Computed values

## yttrium gallium indium arsenide Y2GaIn2As (Amm2), under 0.5 GPa
GGA-PBE results
distance from arsenic to the furthest atom in its first coordination sphere: 3.262 Å
ΔV/V: -0.796 %

## Al4As5Ga3P2 (Cm), (010)-plane biaxial strain: -1%
GGA-PBEsol results
distance from arsenic to the furthest atom in its first coordination sphere: 2.444 Å
lattice strain Δd/d0 of the (010) planes: 0.630 %

## indium gallium aluminum arsenide In2Ga3AlAs6 (Cm), +1% [100] uniaxial strain
GGA-PBEsol results
distance from arsenic to the furthest atom in its first coordination sphere: 2.636 Å
strain averaged over the two transverse directions: -0.220 %

## lithium calcium gallium arsenide LiCa4GaAs4 (Cm), +1.6% [001] uniaxial strain
GGA-PBE results
distance from arsenic to the furthest atom in its first coordination sphere: 3.110 Å
strain averaged over the two transverse directions: -0.383 %

## AlAsInP (Pmm2), (001)-plane biaxial strain: +3%
GGA-PBE results
distance from arsenic to the furthest atom in its first coordination sphere: 2.651 Å
lattice strain Δd/d0 of the (001) planes: -3.173 %

## InAlAsBi (Pmm2), -3% biaxial strain in the (100) plane
GGA-PBEsol results
distance from arsenic to the furthest atom in its first coordination sphere: 2.627 Å
lattice strain Δd/d0 of the (100) planes: 2.468 %

## Al4As2PSb (Pm), +0.75% [001] uniaxial strain
GGA-PBEsol results
distance from arsenic to the furthest atom in its first coordination sphere: 2.515 Å

## Ga4As3Sb (Cm), +0.5% biaxial strain in the (001) plane
GGA-PBEsol results
distance from arsenic to the furthest atom in its first coordination sphere: 2.496 Å
lattice strain Δd/d0 of the (001) planes: -0.370 %

## scandium tantalum gallium arsenide Sc2Ta2GaAs (F222), (010)-plane biaxial strain: -1.6%
GGA-PBE results
distance from arsenic to the furthest atom in its first coordination sphere: 2.763 Å
lattice strain Δd/d0 of the (010) planes: 1.163 %

## In3GaSbAs3 (Pmm2), +2% biaxial strain in the (001) plane
r2SCAN meta-GGA results
distance from arsenic to the furthest atom in its first coordination sphere: 2.670 Å
lattice strain Δd/d0 of the (001) planes: -2.121 %

## Al4PAs3 (Pmm2)
GGA-PBEsol results
distance from arsenic to the furthest atom in its first coordination sphere: 2.465 Å

## Co6AsP (C2), -1.5% biaxial strain in the (010) plane
GGA-PBEsol results
distance from arsenic to the furthest atom in its first coordination sphere: 2.432 Å
lattice strain Δd/d0 of the (010) planes: 1.784 %

## scandium tantalum indium arsenide ScTaIn2As2 (F222), (001)-plane biaxial strain: +0.75%
GGA-PBEsol results
distance from arsenic to the furthest atom in its first coordination sphere: 3.093 Å
lattice strain Δd/d0 of the (001) planes: -0.384 %

## Ga4PAs3 (Pm), at 1.5 GPa
GGA-PBEsol results
distance from arsenic to the furthest atom in its first coordination sphere: 2.444 Å
ΔV/V: -1.946 %

## In3GaP2As2 (Cm), -0.8% biaxial strain in the (010) plane
GGA-PBE results
distance from arsenic to the furthest atom in its first coordination sphere: 2.659 Å
lattice strain Δd/d0 of the (010) planes: 0.535 %

## AsNbP3W (Cm), (001)-plane biaxial strain: +1.2%
GGA-PBEsol results
distance from arsenic to the furthest atom in its first coordination sphere: 2.883 Å
lattice strain Δd/d0 of the (001) planes: -0.976 %